Computed values

ScPO4(100)/cubic GeTe(110) heterointerface by r2SCAN+rVV10 with HSE06 band edges => band offset VBM(ScPO4) − VBM(GeTe) -4.48 eV, band offset CBM(ScPO4) − CBM(GeTe) 1.95 eV